* decomposition of surface-bound CH3OH to surface-bound CH3O and H on Mo(110) with 5.3 coadsorbed Cl atoms per nm², cell cross-section 1.12 nm^2: r2SCAN+rVV10//rev-vdW-DF2 (remark: the same calculation in rev-vdW-DF2 missed its lab check on clean surfaces' barriers; the layer rearranges into a higher form than its reference, and a lower one may exist; any barrier to entering the layer is left out) energy of the transition state relative to the gas-phase reactant -0.30 eV
* reaction Ru(dmbd)(CO)3* → Ru(dmbd)(CO)2* + CO* on Al-terminated RuAl(100) precovered with 1.2 dmbd per nm², 1.61 nm² cell, dmbd: 2,3-dimethylbutadiene: optB88-vdW//rev-vdW-DF2 (remark: the same calculation in rev-vdW-DF2 missed its lab check on clean surfaces' barriers; the barrier may be far too high, as the path may not begin at the reactant's lowest pose; the saddle has no imaginary mode on a rigid slab; any barrier to entering the layer is left out) energy of the transition state relative to the gas-phase reactant -0.59 eV